Simulation summary

P substituting for C (next to 6 Ti) in Zr2WTi2C5 (space group R-3m) (1 in 20) was studied in PBEsol, where its D(E) averaged from about 0.4 eV below to about 0.4 eV above E_F equals 0.266 states/eV per atom. Within PBEsol, Y2PtAl (space group P4/mmm, tetragonal) is found to have a D(E) averaged from about 0.4 eV below to about 0.4 eV above E_F of 0.483 states/eV per atom. Within PBEsol, SrMg4Ag2 (space group P42/mnm, tetragonal) is found to have a D(E) averaged from about 0.4 eV below to about 0.4 eV above E_F of 0.439 states/eV per atom. A neutral Ta monovacancy (VTa) (site 2 of 2) in Ta3Nb5 (space group P4/mmm, tetragonal) (32-atom supercell) was studied in TASK, where its D(E) averaged from about 0.4 eV below to about 0.4 eV above E_F equals 1.245 states/eV per atom. WRu3Si2 (space group P4/mmm, tetragonal) was studied in r2SCAN, where its D(E) averaged from about 0.4 eV below to about 0.4 eV above E_F equals 0.388 states/eV per atom. Within HSE12s, a neutral Sc antisite on the Rh site (ScRh) in ScNbRuRh (space group F-43m, cubic) (32-atom supercell) is found to have a D(E) averaged from about 0.4 eV below to about 0.4 eV above E_F of 0.699 states/eV per atom. Within WC, Ag4TeSe5 (space group I4/m, tetragonal) is found to have a D(E) averaged from about 0.4 eV below to about 0.4 eV above E_F of 0.462 states/eV per atom. MgNi2O4 (space group C2/m) was studied in r²SCAN+rVV10 (remark: doubtful: the average over energy may be far from the value at the Fermi level itself, and can even change the other way), where its D(E) averaged from about 0.4 eV below to about 0.4 eV above E_F equals 0.208 states/eV per atom. Ta4CN3 (space group P-6m2, hexagonal) was studied in HISS, where its D(E) averaged from about 0.4 eV below to about 0.4 eV above E_F equals 0.280 states/eV per atom. Within SOGGA, Sc substituting for Ta in D022 TaPd3 (space group I4/mmm) (20% Sc) is found to have a D(E) averaged from about 0.4 eV below to about 0.4 eV above E_F of 0.423 states/eV per atom. Within HSE03, YZnGe (space group P63/mmc, hexagonal) is found to have a D(E) averaged from about 0.4 eV below to about 0.4 eV above E_F of 0.191 states/eV per atom. A neutral Li interstitial in Pt4SSe7 (space group P3m1) (36-atom cell) was studied in r²SCAN+D3(BJ)-ATM, where its D(E) averaged from about 0.4 eV below to about 0.4 eV above E_F equals 0.277 states/eV per atom. Within r²SCAN+SOC, WPd5Cu4 (space group P4/mmm) is found to have a D(E) averaged from about 0.4 eV below to about 0.4 eV above E_F of 0.674 states/eV per atom. Within LAK, Hf substituting for In in AuIn2 (space group Fm-3m) (12.5% Hf) is found to have a D(E) averaged from about 0.4 eV below to about 0.4 eV above E_F of 0.401 states/eV per atom. In substituting for Al in LaYAl2 (space group P4/mmm) (1 in 16) was studied in PBEsol, where its D(E) averaged from about 0.4 eV below to about 0.4 eV above E_F equals 0.517 states/eV per atom. WMoRuCo5 (space group Amm2, orthorhombic) was studied in r2SCAN, where its D(E) averaged from about 0.4 eV below to about 0.4 eV above E_F equals 0.839 states/eV per atom. C-site N (NC) in Sn2Si7C (space group R3m, rhombohedral) (substitution level 1/4) was studied in r²SCAN+SOC, where its D(E) averaged from about 0.4 eV below to about 0.4 eV above E_F equals 0.129 states/eV per atom. Within r²SCAN+rVV10+SOC, a neutral Hf monovacancy (VHf) in HfTiRh6 (space group P4/mmm, tetragonal) (32-atom supercell) is found to have a D(E) averaged from about 0.4 eV below to about 0.4 eV above E_F of 0.911 states/eV per atom. Pd-site Pt (PtPd) (site 3 of 4) in Ca2ZrPd9 (space group P4/mmm, tetragonal) (substitution level 1/18) was studied in r²SCAN-L, where its D(E) averaged from about 0.4 eV below to about 0.4 eV above E_F equals 0.630 states/eV per atom. Nb4Co3 (space group P6/mmm) was studied in r²SCAN+rVV10, where its D(E) averaged from about 0.4 eV below to about 0.4 eV above E_F equals 0.999 states/eV per atom. In substituting for Cd in CdSe (space group Fm-3m) (1 in 27) was studied in PBEsol, where its D(E) averaged from about 0.4 eV below to about 0.4 eV above E_F equals 0.203 states/eV per atom. Within r2SCAN, Sc3Pd2Al3Si (space group P31m, trigonal) is found to have a D(E) averaged from about 0.4 eV below to about 0.4 eV above E_F of 0.444 states/eV per atom. Within PBEsol, Hf-site Nb (NbHf) (site 1 of 5) in Hf12In3Ga (space group P4/mmm, tetragonal) (substitution level 1/24) is found to have a D(E) averaged from about 0.4 eV below to about 0.4 eV above E_F of 0.815 states/eV per atom. Mg3Hf2ZrNi3 (space group Amm2, orthorhombic) was studied in r2SCAN, where its D(E) averaged from about 0.4 eV below to about 0.4 eV above E_F equals 0.774 states/eV per atom and its mixing enthalpy with respect to P-62m MgZrNi and P-62m MgHfNi equals 0.070 meV/atom. Mg-site Bi (BiMg) in hexagonal MgB2 (substitution level 1/8) was studied in PBEsol, where its D(E) averaged from about 0.4 eV below to about 0.4 eV above E_F equals 0.217 states/eV per atom. A15 V3Ge (space group Pm-3n, cubic) was studied in HSE06, where its D(E) averaged from about 0.4 eV below to about 0.4 eV above E_F equals 0.926 states/eV per atom. Within vdW-DF3-opt2, As-site Pb (PbAs) (site 2 of 2) in TaNb3As2P2 (space group C2, monoclinic) (substitution level 1/8) is found to have a D(E) averaged from about 0.4 eV below to about 0.4 eV above E_F of 0.389 states/eV per atom. Y5Sc4Rh4 (space group I4/m, tetragonal) was studied in PBEsol, where its D(E) averaged from about 0.4 eV below to about 0.4 eV above E_F equals 1.069 states/eV per atom, its Hill shear modulus equals 16.26 GPa, its Hill Young's modulus E_H equals 45.69 GPa, its c11 equals 96.17 GPa, its c12 equals 62.73 GPa and its c13 equals 78.91 GPa. Within SCAN+rVV10, a substitutional Ge impurity (GeAg) in fcc Ag (substitution level 1/27) (remark: doubtful) is found to have a D(E) averaged from about 0.4 eV below to about 0.4 eV above E_F of 0.266 states/eV per atom. Nb6WPt (space group I4/mmm) was studied in MVS, where its D(E) averaged from about 0.4 eV below to about 0.4 eV above E_F equals 0.739 states/eV per atom. Al-site Ru (RuAl) in Zr3AlC2 MAX phase (substitution level 1/6) was studied in HSE06, where its D(E) averaged from about 0.4 eV below to about 0.4 eV above E_F equals 0.279 states/eV per atom. Ta-site Mn (MnTa) in TaCo2 (space group Fd-3m, cubic) (Mn doping level: 25%) was studied in r2SCAN, where its D(E) averaged from about 0.4 eV below to about 0.4 eV above E_F equals 0.962 states/eV per atom, its spin polarisation in the vicinity of the Fermi level equals -17.54 %, its cell spin magnetic moment equals 14.81 μ_B and its maximum spin magnetic moment on a single atom equals 3.605 μ_B.